| crystal | symmetry | case | functional | result | measured |
|---|---|---|---|---|---|
| Li2SbNbO6 | R-3 | - | PET-MAD-S 1.6 (machine-learned potential) | frequency of the lowest Γ-point optical mode (negative values denote imaginary frequencies) 102.7 cm⁻¹ | - |
| ordered Sb0.5As1.5Ga | P3m1 | - | DFT (r2SCAN) | frequency of the lowest Γ-point optical mode (negative values denote imaginary frequencies) 17.65 cm⁻¹ | - |
| NbV | Cmmm | [100], [001] shear strain component = +2.25% | MACE-MPA-0 (machine-learned potential) | frequency of the lowest Γ-point optical mode (negative values denote imaginary frequencies) 165.8 cm⁻¹ | - |
| MgAl2HfO6 | P-3m1 | - | MACE-MPA-0 (machine-learned potential) | frequency of the lowest Γ-point optical mode (negative values denote imaginary frequencies) 109.0 cm⁻¹ | - |
| MgHg2PAs | P3m1 | - | DFT (PBEsol) | frequency of the lowest Γ-point optical mode (negative values denote imaginary frequencies) 32.56 cm⁻¹ | - |
| Li3N | P6/mmm | -1% biaxial strain in the (0001) plane | DFT (PBEsol) | frequency of the lowest Γ-point optical mode (negative values denote imaginary frequencies) -113.6 cm⁻¹ | - |
| ordered Ge0.625Si0.375 | P3m1 | +3.6% uniaxial deformation along [1-100], cell otherwise fixed | GFN1-xTB (tight binding) | frequency of the lowest Γ-point optical mode (negative values denote imaginary frequencies) 45.64 cm⁻¹ | - |
| ordered Ge0.25Si0.75 | P-4m2 | - | vdW-DF2 | frequency of the lowest Γ-point optical mode (negative values denote imaginary frequencies) 131.9 cm⁻¹ | - |
| anatase (TiO2) | - | - | revPBE | frequency of the lowest Γ-point optical mode (negative values denote imaginary frequencies) 83.23 cm⁻¹ | - |
| Hg4S3Se | C2/m | - | SevenNet-l3i5 (machine-learned potential) | frequency of the lowest Γ-point optical mode (negative values denote imaginary frequencies) -103.1 cm⁻¹ | - |
| VZr2CN2 | Immm | - | PET-OMat-S (machine-learned potential) | frequency of the lowest Γ-point optical mode (negative values denote imaginary frequencies) 140.0 cm⁻¹ | - |
| BiOF | R-3m | -1.2% (0001) biaxial strain | DFT (PBEsol) | frequency of the lowest Γ-point optical mode (negative values denote imaginary frequencies) 66.85 cm⁻¹; average high-frequency dielectric constant 4.757; orientationally averaged refractive index in the long-wavelength limit 2.181; birefringence n∥ − n⊥ relative to the optic axis -0.171 | unstrained BiOF (zavaritskite, P4/nmm): refractive index 2.213 (at 589 nm) |